At the r2SCAN meta-GGA level, double perovskite Sr₂NdBiO₆ shows an elastic shear modulus of 60.3 GPa, a Young's modulus of 155 GPa, a Poisson's ratio of 0.29, a crystallographic density D_x of 6.65 g/cm3, a bulk modulus B of 122 GPa and a universal anisotropic index of 0.22. At the r²SCAN+U level, Sr3Fe2RuO9 (space group P4/mmm) shows an elastic shear modulus of 93.6 GPa, a Young's modulus of 235 GPa, a Poisson's ratio of 0.26, a crystallographic density D_x of 5.74 g/cm3, a bulk modulus B of 160 GPa and a universal anisotropic index of 0.11. According to r2SCAN meta-GGA, BaZnSi (space group P6₃/mmc) has an elastic shear modulus of 34.8 GPa, a Young's modulus of 84.3 GPa, a Poisson's ratio of 0.21, a crystallographic density D_x of 4.75 g/cm3, a bulk modulus B of 48.3 GPa and a universal anisotropic index of 0.09. At the r2SCAN meta-GGA level, LaMnFeC₂ (space group I4̄m2) shows an elastic shear modulus of 83.9 GPa, a Young's modulus of 214 GPa, a Poisson's ratio of 0.28, a crystallographic density D_x of 7.21 g/cm3, a bulk modulus B of 161 GPa and a universal anisotropic index of 0.73. At the r2SCAN meta-GGA level, Mg₂PtGa₂ (space group C2/m) shows an elastic shear modulus of 24.0 GPa, a Young's modulus of 65.5 GPa, a Poisson's ratio of 0.36, a crystallographic density D_x of 6.96 g/cm3, a bulk modulus B of 78.0 GPa and a universal anisotropic index of 1.5. According to r2SCAN meta-GGA, Y4NiIr3 (space group Pmmm) has an elastic shear modulus of 45.7 GPa, a Young's modulus of 122 GPa, a Poisson's ratio of 0.34, a crystallographic density D_x of 10.4 g/cm3, a bulk modulus B of 125 GPa and a universal anisotropic index of 0.22. According to r2SCAN meta-GGA, BiMg₂O₂(PO₄) (space group Pnma) has an elastic shear modulus of 51.7 GPa, a Young's modulus of 132 GPa, a Poisson's ratio of 0.28, a crystallographic density D_x of 5.20 g/cm3, a bulk modulus B of 94.7 GPa and a universal anisotropic index of 0.85. At the r2SCAN meta-GGA level, MgIr₆Al₅ (space group Immm) shows an elastic shear modulus of 141 GPa, a Young's modulus of 352 GPa, a Poisson's ratio of 0.25, a crystallographic density D_x of 13.4 g/cm3, a bulk modulus B of 237 GPa and a universal anisotropic index of 0.00. At the r2SCAN meta-GGA level, Y₂Ti₂O₅Se₂ (space group I4/mmm) shows an elastic shear modulus of 53.0 GPa, a Young's modulus of 130 GPa, a Poisson's ratio of 0.22, a crystallographic density D_x of 4.88 g/cm3, a bulk modulus B of 57.5 GPa and a universal anisotropic index of 3.2. At the r²SCAN+U level, Cd2Mn3O8 (space group C2/m) shows an elastic shear modulus of 57.1 GPa, a Young's modulus of 153 GPa, a Poisson's ratio of 0.34, a crystallographic density D_x of 5.86 g/cm3, a bulk modulus B of 156 GPa and a universal anisotropic index of 1.3. According to r2SCAN meta-GGA, NbPd₆Sb (space group P4/mmm) has an elastic shear modulus of 58.4 GPa, a Young's modulus of 158 GPa, a Poisson's ratio of 0.35, a crystallographic density D_x of 11.2 g/cm3, a bulk modulus B of 176 GPa and a universal anisotropic index of 0.31. At the r2SCAN meta-GGA level, Ni₄Rh₃B₄ (space group Immm) shows an elastic shear modulus of 67.5 GPa, a Young's modulus of 187 GPa, a Poisson's ratio of 0.39, a crystallographic density D_x of 9.24 g/cm3, a bulk modulus B of 280 GPa and a universal anisotropic index of 1.4. According to r2SCAN meta-GGA, MgTi₃Ni₄ (space group R3̄m) has an elastic shear modulus of 58.0 GPa, a Young's modulus of 153 GPa, a Poisson's ratio of 0.32, a crystallographic density D_x of 6.20 g/cm3, a bulk modulus B of 143 GPa and a universal anisotropic index of 0.04. According to r2SCAN meta-GGA, Hf2Mn3Al (space group P63/mmc) has an elastic shear modulus of 88.9 GPa, a Young's modulus of 204 GPa, a Poisson's ratio of 0.15, a crystallographic density D_x of 9.34 g/cm3, a bulk modulus B of 97.1 GPa and a universal anisotropic index of 0.06. At the r2SCAN meta-GGA level, Ca₅Al₂P₆ (space group Pbam) shows an elastic shear modulus of 44.3 GPa, a Young's modulus of 108 GPa, a Poisson's ratio of 0.21, a crystallographic density D_x of 2.56 g/cm3, a bulk modulus B of 62.7 GPa and a universal anisotropic index of 0.10. According to r2SCAN meta-GGA, La₂MnNi₃Ge₄ (space group P4̄m2) has an elastic shear modulus of 55.6 GPa, a Young's modulus of 142 GPa, a Poisson's ratio of 0.28, a crystallographic density D_x of 7.50 g/cm3, a bulk modulus B of 108 GPa and a universal anisotropic index of 0.40. Experimentally, NbSe2 (P-6m2) has a density of 6.28 g/cm³ (layered hexagonal). Experimentally, NbSe2 (P63/mmc) has a bulk modulus of 41 GPa. At the r²SCAN+rVV10 level, 4H-NbSe₂ shows an elastic shear modulus of 26.5 GPa, a Young's modulus of 66.5 GPa, a Poisson's ratio of 0.25, a crystallographic density D_x of 6.20 g/cm3, a bulk modulus B of 35.0 GPa and a universal anisotropic index of 3.7. According to r2SCAN meta-GGA, Y₄Co₃Ge₈ (space group Pmm2) has an elastic shear modulus of 50.3 GPa, a Young's modulus of 129 GPa, a Poisson's ratio of 0.29, a crystallographic density D_x of 6.75 g/cm3, a bulk modulus B of 101 GPa and a universal anisotropic index of 0.10. According to r²SCAN+rVV10, NiIn₂SnTe (space group P4/mmm) has an elastic shear modulus of 30.9 GPa, a Young's modulus of 80.2 GPa, a Poisson's ratio of 0.30, a crystallographic density D_x of 7.20 g/cm3, a bulk modulus B of 66.0 GPa and a universal anisotropic index of 0.40. In experiments on TaBe2 (Fd-3m), the density is 8.95 g/cm³. At the r2SCAN meta-GGA level, TaBe2 (space group Fd-3m) shows an elastic shear modulus of 134 GPa, a Young's modulus of 319 GPa, a Poisson's ratio of 0.19, a crystallographic density D_x of 9.59 g/cm3, a bulk modulus B of 174 GPa and a universal anisotropic index of 0.02. At the r2SCAN meta-GGA level, ScPdSi (space group P6̄2m) shows an elastic shear modulus of 71.9 GPa, a Young's modulus of 184 GPa, a Poisson's ratio of 0.28, a crystallographic density D_x of 6.08 g/cm3, a bulk modulus B of 141 GPa and a universal anisotropic index of 0.31. At the r2SCAN meta-GGA level, Sc2Cu2Zn15 (space group R-3m) shows an elastic shear modulus of 51.2 GPa, a Young's modulus of 132 GPa, a Poisson's ratio of 0.29, a crystallographic density D_x of 7.16 g/cm3, a bulk modulus B of 103 GPa and a universal anisotropic index of 0.08. At the r2SCAN meta-GGA level, CaAgScF₆ (space group P4₂nm) shows an elastic shear modulus of 16.2 GPa, a Young's modulus of 45.0 GPa, a Poisson's ratio of 0.39, a crystallographic density D_x of 3.68 g/cm3, a bulk modulus B of 65.2 GPa and a universal anisotropic index of 4.2. According to r²SCAN+rVV10, Ba₂GeTe₂Se₂ (space group P2₁/m) has an elastic shear modulus of 14.7 GPa, a Young's modulus of 37.9 GPa, a Poisson's ratio of 0.29, a crystallographic density D_x of 5.34 g/cm3, a bulk modulus B of 29.8 GPa and a universal anisotropic index of 1.6. At the r2SCAN meta-GGA level, LaRu₂Al₅ (space group Immm) shows an elastic shear modulus of 38.8 GPa, a Young's modulus of 102 GPa, a Poisson's ratio of 0.32, a crystallographic density D_x of 5.42 g/cm3, a bulk modulus B of 87.9 GPa and a universal anisotropic index of 0.79. According to r2SCAN meta-GGA, Zr₄MoIr₃ (space group I4/mmm) has an elastic shear modulus of 75.5 GPa, a Young's modulus of 201 GPa, a Poisson's ratio of 0.33, a crystallographic density D_x of 12.1 g/cm3, a bulk modulus B of 197 GPa and a universal anisotropic index of 0.14. At the r2SCAN meta-GGA level, SrHf₂F₁₀ (space group C2/c) shows an elastic shear modulus of 20.9 GPa, a Young's modulus of 54.0 GPa, a Poisson's ratio of 0.29, a crystallographic density D_x of 5.55 g/cm3, a bulk modulus B of 42.8 GPa and a universal anisotropic index of 2.7. At the r2SCAN meta-GGA level, Pd₇BiP₂ (space group I4/mmm) shows an elastic shear modulus of 28.7 GPa, a Young's modulus of 81.1 GPa, a Poisson's ratio of 0.41, a crystallographic density D_x of 10.5 g/cm3, a bulk modulus B of 152 GPa and a universal anisotropic index of 2.7. At the r2SCAN meta-GGA level, Ba₂Mg₃F₁₀ (space group C2/m) shows an elastic shear modulus of 37.9 GPa, a Young's modulus of 97.9 GPa, a Poisson's ratio of 0.29, a crystallographic density D_x of 4.51 g/cm3, a bulk modulus B of 76.5 GPa and a universal anisotropic index of 0.36. At the r2SCAN meta-GGA level, Y₈AuSe₄S₃ (space group R3̄m) shows an elastic shear modulus of 42.0 GPa, a Young's modulus of 107 GPa, a Poisson's ratio of 0.28, a crystallographic density D_x of 5.89 g/cm3, a bulk modulus B of 80.8 GPa and a universal anisotropic index of 1.6. At the r2SCAN meta-GGA level, BaPdZnGa (space group R3m) shows an elastic shear modulus of 19.7 GPa, a Young's modulus of 52.8 GPa, a Poisson's ratio of 0.34, a crystallographic density D_x of 6.40 g/cm3, a bulk modulus B of 52.4 GPa and a universal anisotropic index of 2.5. According to r2SCAN meta-GGA, Ti₆CuP₂ (space group P6̄2m) has an elastic shear modulus of 94.0 GPa, a Young's modulus of 235 GPa, a Poisson's ratio of 0.25, a crystallographic density D_x of 5.09 g/cm3, a bulk modulus B of 154 GPa and a universal anisotropic index of 0.10.